Simulation summary

Calculations on gaseous CH2F (name: fluoromethyl radical) with r²SCAN-D4//ωB97X-D3(BJ) (remark: this method's mean absolute error is over its lab check's limit) yield an adiabatic electron affinity of -0.01 eV.

Calculations on the band of the Si-O stretch of OH bonded to Si (mixed with the bend of OH bonded to Si; motion of the slab's own bonds; the lower in wavenumber of 2 such; 2 modes per cell) at the reacting site before the step O-MoCl4* + H2O → O-MoCl3(OH)* + HCl (earlier: MoCl5 binds at O-H and loses Cl as HCl) on hydroxylated α-cristobalite SiO$_2$(101) (single silanols, 4.9 OH/nm²) (cell covering 1.6 square nanometres) with PBEsol yield a mean length of the stretching bonds of 1.637 Å.

With optB88-vdW//r²SCAN+rVV10, we obtain for (cyclopentadienyl)tris(dimethylamido)hafnium adsorbed on a full inhibitor layer of 1,2,4-triazole (bound by triazole + NH2* → C2H2N3* + NH3; 3.4 per nm²) on a-Si$_3$N$_4$ with 4.3 NH$_2$/nm² and 4.3 NH/nm² (cell footprint 1.16 nm²) (remark: not checked against measurements; one patch of a glass that a learned potential made; the slab has a lower form) a molecular adsorption energy (negative if bound) of -1.06 eV.

Calculations on a C atom (bonded to H and 2 C, and to Mo of the surface; C-C 1.43 to 1.46 Å, C-surface Mo 2.21 Å; one of 3 alike) of intact adsorbed benzene on clean (110) surface of molybdenum (surface concentration Γ = 0.89 nm⁻²) with r²SCAN ΔSCF on r²SCAN+rVV10 geometries (remark: its lab check passed, but had no case like this) yield a core-level C 1s binding energy (from the Fermi level, calibrated to one measured line) of 283.96 eV.

Calculations on the (Si$_\text{Zr}$–H$_\text{i}$) defect complex in monoclinic ZrO$_2$ in P2$_1$/c (charge state -1, C1 symmetry) with PBEsol at r²SCAN's lattice yield a bond length Si-H (at the defect) of 1.427 Å.

Calculations on ethanol adsorbed on w-CoO(0001) with a bridging OH density of 5.7 × 10¹⁴ cm⁻² (Co native oxide model) (cell footprint 1.40 nm²) with r²SCAN+rVV10 (remark: includes a rearrangement of the surface) yield a change in the cell's dipole moment on adsorption (positive if its positive end points outward) of 0.13 e Å and a zero-point correction to the adsorption energy of 0.01 eV.

Calculations on Si(111):Cl with one Cl on every top-layer Si atom, plus 5.2 adsorbed Cl per nm² (simulation cell with a 1.15 nm² cross-section parallel to the surface) with RPBE//r²SCAN+rVV10 (remark: a rebuilt layer, which a real surface needn't reach; r2SCAN+rVV10 missed its lab check on level shifts) yield a shift of the vacuum level from the unmodified surface (against the potential deep in the slab) of 0.07 eV.

Calculations on interstitial H near the interface of SiO2 on Si(001) (model 3) (8.3 Å into the Si from interface 1, bonded to 2 Si at charge +1, bonded to 1 Si at charge -1, Fermi level at the VBM of Si, against H2 molecules) with r2SCAN (remark: one site in one model; not checked against measurements) yield a formation energy (charge +1) of 1.07 eV, a formation energy (charge 0) of 1.64 eV and a formation energy (charge -1) of 2.15 eV.

With harmonic transition-state theory on rev-vdW-DF2, we obtain for the reaction CH4* → CH3* + H* on Si-terminated ZrSi2(021) (axes c < a < b) (remark: this method missed its lab check on barriers) a log10 of the forward rate constant in s⁻¹ (200 °C) of -1.8, a log10 of the forward rate constant in s⁻¹ (300 °C) of 0.2, a log10 of the forward rate constant in s⁻¹ (400 °C) of 1.6, a log10 of the backward rate constant in s⁻¹ (300 °C, per site at unit coverages) of -4.3 and a log10 of the reaction probability per collision from the gas (300 °C) of -11.1.

With HSE06 on r²SCAN geometries, we obtain for an O atom (bonded to 3 In; 3.12 Å from the defect) at interstitial H (charge -1; as H on metal; nearest metals Zn at 1.7 Å, Zn at 1.8 Å, In at 2.1 Å, In at 3.1 Å and In at 3.3 Å) in amorphous In-Ga-Zn-O (In:Ga:Zn = 2:1:1) (remark: such values missed their lab check; a learned potential made the glass; usually not the lowest form at this charge) a quadrupole coupling C_Q of ¹⁷O of 3.85 MHz.

Calculations on an O atom (bonded to 2 In and 3 Zn; to 2 In and 2 Zn without the defect; 3.77 Å from the defect) at interstitial H (charge -1; as H on metal; nearest metals Zn at 1.5 Å, In at 2.0 Å, In at 3.3 Å, Zn at 3.6 Å and In at 3.7 Å) in amorphous In-Ga-Zn-O (In:Ga:Zn = 1:1:2) with r2SCAN (remark: not checked against measurements; a learned potential made the glass; usually not the lowest form at this charge; includes a lasting rearrangement of the glass; without the cell's charged background, about 0.2 eV higher per unit of positive charge; with the core hole its sign may differ) yield an initial-state O 1s binding-energy shift (relative to its element's mean in the defect-free film) of 0.13 eV and an initial-state O 1s binding-energy shift (relative to the same atom without the defect) of 0.11 eV.

With transition-state theory with Eckart tunneling on PBE0-D3(BJ)//ωB97X-D3(BJ), we obtain for the gas-phase silylation AlCl3 + SiHCl3 → Al(SiCl3)Cl2 + HCl (remark: not checked against measurements) a log10 of the rate constant in cm³ molecule⁻¹ s⁻¹ (100 °C, high-pressure limit) of -33.6, a log10 of the rate constant in cm³ molecule⁻¹ s⁻¹ (200 °C, high-pressure limit) of -29.5, a log10 of the rate constant in cm³ molecule⁻¹ s⁻¹ (300 °C, high-pressure limit) of -26.9 and a log10 of the rate constant in cm³ molecule⁻¹ s⁻¹ (400 °C, high-pressure limit) of -25.0.

With r2SCAN, we obtain for Pb segregated to a substitutional site at the Σ5 (210)[001] STGB in fcc Al (uniaxial tensile strain along the GB normal at 0 K with fixed transverse dimensions, one lead atom per 0.18 nm² of GB, bicrystal of 32 sites, 4.0 Å wide at its narrowest, 15 Å between GBs, strain measured from the undoped bicrystal's length) (remark: not fully relaxed) a radius of the largest void, to the nearest nucleus (at 21% strain) of 3.4 Å and a largest lateral slip between neighbouring atoms (at 21% strain) of 2.7 Å.

Calculations on MgPd$_5$P in P4/mmm with r2SCAN (remark: not checked against measurements) yield a share of the projected density of states at the Fermi level (P p orbitals) of 17 %.

Calculations on MoSi2-type Ti2Zn in I4/mmm (r2SCAN structure) with HSE06 + Boltzmann transport with a constant relaxation time (remark: the same calculation in r2SCAN missed its lab check on Hall coefficients for a constant mean free path) yield an ordinary weak-field Hall coefficient at 295 K (negative if electron-like) (field along a) of -1.30 ×10⁻¹⁰ m³/C, an ordinary weak-field Hall coefficient at 295 K (negative if electron-like) (field along c) of -0.309 ×10⁻¹⁰ m³/C and an ordinary weak-field Hall coefficient at 295 K (negative if electron-like) (averaged over directions) of -0.968 ×10⁻¹⁰ m³/C.

Calculations on the HI adsorbate on the Co/Si-terminated CoSi$_2$(110) facet with rev-vdW-DF2 (remark: some starts fell apart, so it may be short-lived) yield a zero-point energy change on adsorption of 0.03 eV, a net Bader charge on the adsorbate of 0.11 e, a work function change on adsorption (one adsorbate per 1.21 nm²) of -0.47 eV and a highest harmonic wavenumber of the adsorbate of 2065 cm-1.